DFT results

Calculations on orthorhombic MnPd3Cu4 (No. 71) with PBEsol+DMFT at 600 K with a fixed double counting, paramagnetic yield a paramagnetic DMFT band gap of 0.0 eV, a maximum DMFT instantaneous local moment √⟨m_z²⟩ of 4.11 μ_B and a largest long-lived local moment along one axis in paramagnetic DMFT of 4.02 μ_B.